First-principles data

Crystal  Space group  System  Theory  Remark  Result
Ga3BN3P  P3m1, #156  neutral v_Ga (site 1 of 3), 32-site supercell, all Δμ = 0 relative to the elemental phases  DFT-r2SCAN  -  E_f 5.91 eV
IrPbKH6  P3m1, #156  Sn_Ir, 12.5% Sn substitution  TASK  -  calculated width of the largest electronic gap close to EF 1.785 eV; calculated energy of the lowest unoccupied state relative to the highest occupied state 0.278 eV
Ta6Ni7  R-3m  (10-11) surface, 12.3 Å film  r2SCAN+rVV10  -  specific surface energy 3.31 J/m^2
stannic sulfide  R-3m, #166  Lu_Sn (site 1 of 2), site fraction 1/12  DFT-r2SCAN  -  cell spin magnetic moment 1 Bohr magnetons; largest local spin magnetic moment μ_spin 0.089 Bohr magnetons
AuIn8  I4/mmm  (100) surface, 14.7 Å film  HISS  -  electronic DOS in a window of about ±0.2 eV centered on the Fermi energy 0.360 states/eV per atom
SnRu5Ti4  P4/mmm, #123  (110) surface plane, 4.3 Å thick  HISS  -  electronic DOS in a window of about ±0.2 eV centered on the Fermi energy 0.549 states/eV per atom
Ni5Pd  P-6m2, #187  (11-20) surface plane, 6.3 Å thick  DFT-HSE06  -  E_vac − EF 4.39 eV
cuprous nitrate  R-3c, #167  Si_N, site fraction 1/8  DFT-r2SCAN  -  cell spin magnetic moment 1 Bohr magnetons; largest local spin magnetic moment μ_spin 0.178 Bohr magnetons
NiSrS2O  Cmcm, #63  -  DFT-PBEsol  -  volume 16.5 Å3/atom
baddeleyite-type TiO2  P21/c  Mn substituting for Ti, 1 in 8  DFT-r2SCAN  -  cell spin magnetic moment 3 Bohr magnetons; largest local spin magnetic moment μ_spin 2.606 Bohr magnetons
SrCu2Se2  P-3m1  (10-11) surface, 9.5 Å film  MACE-MPA-0 (machine-learned potential)  -  specific surface energy 0.22 J/m^2
ZnMg2O3  P4/nmm, #129  (100) surface plane, 9.0 Å thick  MS1  -  E_vac − E_VBM 4.52 eV
Sn2GaTi6  P31m, #157  neutral C_i, 27-atom supercell  DFT-HSE06  -  electronic DOS in a window of about ±0.4 eV centered on the Fermi energy 0.555 states/eV per atom
Y8GeAs4S3  R-3m  neutral As vacancy (site 1 of 2), 32-atom cell  DFT-r2SCAN  -  electronic DOS in a window of about ±0.4 eV centered on the Fermi energy 0.286 states/eV per atom
GaPt12Y3  P4/mmm, #123  neutral v_Pt (site 1 of 5), 32-site supercell, all Δμ = 0 relative to the elemental phases  PET-OMAD-S (machine-learned potential)  -  E_f 1.78 eV
VNbSb4  Cm, #8  -  DFT-HSE06  -  electronic DOS in a window of about ±0.4 eV centered on the Fermi energy 0.175 states/eV per atom
Pb6S2SeTe3  C2, #5  neutral Te_i, 36-site supercell, all Δμ = 0 relative to the elemental phases  PET-OMat-S (machine-learned potential)  -  E_f 1.74 eV
CuKRbAs  P2_1/m, #11  Cs_Rb, site fraction 1/8  DFT-r2SCAN  -  unit-cell edge length a 6.106 Å; b 5.955 Å; lattice parameter c 6.829 Å; average nearest-neighbor distance at the 14-coordinate dopant site 3.715 Å; atomic volume change ΔΩ/Ω0 0.776 %
AlSc2Y  P4/mmm, #123  neutral Al_Y, 32-atom supercell  DFT-r2SCAN  -  electronic DOS in a window of about ±0.4 eV centered on the Fermi energy 1.155 states/eV per atom
Mg4SiGe  P4/mmm, #123  -  WC  -  volume 21.3 Å3/atom
HfMoSi  P-62m  -  DFT-r2SCAN  -  unit-cell edge length a 7.026 Å; lattice parameter c 3.456 Å; density 10.20 g/cm³; mean NN distance 2.622 Å; shortest interatomic distance 2.506 Å
Ca3Ga4Si2  -  (110) film, about 8 Å thick (on the ordered crystal's own axes)  MS0  -  E_vac − EF 4.04 eV
Ni3VSe4  P-43m, #215  Pt_Ni, site fraction 1/12  optB88-vdW  doubtful: it includes the strain energy of another functional's geometry  ΔE_sub 0.50 eV
SnGeSe4  -  Bi_Sn in a sheet, site fraction 1/4  DFT-PBEsol  -  E_vac − EF 5.79 eV
double perovskite La2LiSbO6  -  neutral v_La, 40-atom supercell  DFT-PBEsol  -  calculated width of the largest electronic gap close to EF 3.886 eV; calculated energy of the lowest unoccupied state relative to the highest occupied state 0.000 eV
WLiFrO4  I-4, #82  -  r2SCAN0  -  calculated width of the largest electronic gap close to EF 6.941 eV; calculated energy of the lowest unoccupied state relative to the highest occupied state 6.941 eV
In2PSb  C2  (100) surface, 17.5 Å film  HSEsol  doubtful: the k-mesh, or the interpolation on it, may be too coarse  CBM depth below vacuum 3.94 eV
ZnYMgCa  P4mm, #99  -  DFT-PBEsol  -  formation energy -0.19 eV/atom
Sn3Ge3STe5  P1, #1  neutral S_i, 24-site supercell, all Δμ = 0 relative to the elemental phases  DFT-PBEsol  -  E_f 0.73 eV
HfZrN2  P321  -  PET-OMat-S (machine-learned potential)  -  transverse acoustic velocity vT in polycrystalline form 3.450 km s⁻¹; Debye characteristic temperature from elastic data 486.7 K
famatinite-type Cu3AsSe4  -  B on the Cu site (site 1 of 2), 1 in 12  BEEF-vdW  doubtful: it includes the strain energy of another functional's geometry  ΔE_sub 0.62 eV
Ti5Si3  P63/mcm  Pt substituting for Ti (15-fold site), 1 in 20  HSEsol  -  electronic DOS in a window of about ±0.4 eV centered on the Fermi energy 0.458 states/eV per atom